{"formula": "SrCrO4", "sg": "Pnma", "case": "on the lattice of BaCrO4", "xc": "r²SCAN", "median energy of the optical transitions [eV]": 6.189}
{"formula": "Ca₄Zr₃O₁₀", "sg": "I4/mmm, no. 139", "case": "using the Sr₄Zr₃O₁₀ cell parameters", "xc": "PBEsol", "median energy of the optical transitions [eV]": 7.014}
{"formula": "Ba₂Sc₂O₅", "sg": "Pbam, no. 55", "case": "at p = 8 GPa", "xc": "PBEsol", "median energy of the optical transitions [eV]": 8.236}
{"formula": "GeZrF₆", "sg": "Cmme, no. 67", "xc": "r²SCAN", "median energy of the optical transitions [eV]": 9.534}